bare (111)-oriented nickel surface, ordered monolayer of the phosphonic acid C11H26NO3P (R-PO(OH)2 → RPO3H* + ½ H2, R = 11-aminoundecyl), molecular coverage 4.81 nm⁻², 1 per periodic cell by r²SCAN+rVV10 on rev-vdW-DF2 geometries (remark: not checked against measurements) -> reaction energy per molecule (from the uncoated surface and the gas, negative if favourable) -2.81 eV, work function of the uncoated surface 5.02 eV
unsupported w-ZnO(10-10) film (P6_3mc, 6 cation layers), 2×1, no adsorbates, 1 Ga_Zn + 1 N_O / 34 Å², dopants mid-film by r²SCAN on r²SCAN+rVV10 geometries (remark: not checked against measurements) -> solution energy (taking up β-Ga2O3 and NH3 and giving off wurtzite ZnO and H2O) 1.518 eV per Ga, magnitude of the change on doping in the vacuum-level step 0.45 eV